Si dangling bond (backed by three C) with P in place of the Si near the interface of SiO2 on the polar faces of 4H-SiC (model 3), 0.7 Å into the 4H-SiC from interface 1, the Si face, (0001), of 4H-SiC against SiO2 / DFT-HSE06 (remark: one site in one model; one charge is only metastable; this method missed its lab check) / thermodynamic transition level ε(+2/+1) relative to the 4H-SiC valence band maximum -0.12 eV